## ZnGaSnBi3 in C2
PET-OMat-S (machine-learned potential) results
highest phonon frequency at q = 0 for the cell used in the calculation: 164.4 1/cm

## NaLi3Cl2I2 in C2
r²SCAN results
highest phonon frequency at q = 0 for the cell used in the calculation: 369.6 1/cm
energy of mixing ΔE_mix (reference states: Li2ClI and Na2ClI, both in space group I-42d): 0.975 meV/atom

## ordered Cs0.5K0.5HO in P1
r²SCAN results
highest phonon frequency at q = 0 for the cell used in the calculation: 3595 1/cm

## Al1 C3 Ge2 N1 Sn1 in Pm
HSE06 results
highest phonon frequency at q = 0 for the cell used in the calculation: 810.9 1/cm
energy of mixing ΔE_mix (reference states: AlSn3C3N and AlGe3C3N, both in space group Pm): 50.47 meV/atom

## Ba2 Pd1 Pt1 Te2 in Pc
GGA-PBEsol results
highest phonon frequency at q = 0 for the cell used in the calculation: 173.5 1/cm
energy of mixing ΔE_mix (reference states: BaPdTe and BaPtTe, both in space group I41md): 0.694 meV/atom

## Ba1 Ca2 Nb2 O9 Sr1 in P-3m1
HSE06 results
highest phonon frequency at q = 0 for the cell used in the calculation: 895.4 1/cm

## Hg1 Li2 Pb1 Te4 in I-42m
r²SCAN results
highest phonon frequency at q = 0 for the cell used in the calculation: 334.8 1/cm

## Mo1 Nb1 O8 V1 in Cm
MACE-MPA-0 (machine-learned potential) results
highest phonon frequency at q = 0 for the cell used in the calculation: 950.1 1/cm